Simulation summary

W3Se2Te4 (space group P3m1), -0.8% uniaxial strain along [1-100]
functional: rev-vdW-DF2
electron effective mass m*: 0.46 m0

C₁₂H₄F₄Cl₂Se₂ (space group P1̄), -1.5% [010] uniaxial strain, lateral dimensions fixed
functional: rVV10
remark: doubtful
electron effective mass m*: 5.27 m0

GeBi₂Sb₂Se₇ (space group P3̄m1)
functional: r2SCAN
electron effective mass m*: 0.17 m0

WSe₂ (tungsten diselenide) (space group P6̄m2)
functional: TM
electron effective mass m*: 0.50 m0

C₁₇H₁₀N₅O₈Se₄ (space group P1̄)
functional: LDA
remark: doubtful
electron effective mass m*: 6.75 m0

InGa6N7 (space group R3m)
functional: PBEsol
electron effective mass m*: 0.13 m0

Na2AuGaF6 (space group C2/m)
functional: PBEsol
electron effective mass m*: 0.83 m0

Pb₂Be₂S₃Se (space group R3m)
functional: PBEsol
electron effective mass m*: 0.52 m0

KOsAlH6 (space group P312)
functional: TASK
electron effective mass m*: 0.87 m0

Lu2ScNbO7 (space group Cm), on the lattice of Lu2AlNbO7
functional: PBEsol
remark: doubtful: two programs disagree under PBEsol
electron effective mass m*: 2.60 m0

C₆H₄Br₂O₂Se (space group Pc), at a pressure of 1.5 GPa
functional: LDA
remark: doubtful
electron effective mass m*: 1.03 m0

NaGeBiTe₃ (space group P3m1), uniaxial strain ε = +1% along [0001]
functional: rMGGAC
electron effective mass m*: 0.26 m0